Compound & Symmetry & System & expt. & Theory & Remark & Result \\
\hline
O3 Sr1 Zr1 & Imma & - & - & HSE06+BSE & - & binding energy of the lowest zero-momentum exciton 0.665 eV; BSE refractive index at 589 nm 2.118 \\
wolframite InTaO4 & P2/c & -1% uniaxial strain along [010] & - & HSE06+BSE & - & binding energy of the lowest zero-momentum exciton 0.516 eV; BSE refractive index at 589 nm 2.232 \\
Mg1 O4 Se1 & I$\bar{4}$ & -0.75% biaxial strain in the (001) plane & - & HSE06+BSE & - & binding energy of the lowest zero-momentum exciton 2.955 eV; optical gap (lowest bright exciton) 4.717 eV; BSE refractive index at 589 nm 1.570 \\
Lu1 O4 Ta1 & I4$_1$/a & - & - & HSE06+BSE & doubtful & binding energy of the lowest zero-momentum exciton 0.827 eV; optical gap (lowest bright exciton) 5.608 eV; BSE refractive index at 589 nm 2.173 \\
Na2ZrCl6 & I4/m & - & - & G0W0+BSE & - & binding energy of the lowest zero-momentum exciton 1.848 eV; optical gap (lowest bright exciton) 4.644 eV; BSE refractive index at 589 nm 1.787 \\
hcp Ar & - & at 8 GPa & Ar (solid, Fm-3m) at ambient pressure: exciton binding energy 2.1 eV (single crystal, n=1 Frenkel exciton), refractive index 1.291 (at 589 nm, 20 K) & G0W0+BSE & - & binding energy of the lowest zero-momentum exciton 1.333 eV; optical gap (lowest bright exciton) 12.32 eV; BSE refractive index at 589 nm 1.536 \\
ZrTiGe2O8 & C222 & - & - & HSE06+BSE & - & binding energy of the lowest zero-momentum exciton 0.692 eV; BSE refractive index at 589 nm 2.139 \\
Ge2 La1 Nb1 O8 & I$\bar{4}$m2 & - & - & HSE06+BSE & doubtful & binding energy of the lowest zero-momentum exciton 0.763 eV; BSE refractive index at 589 nm 2.241 \\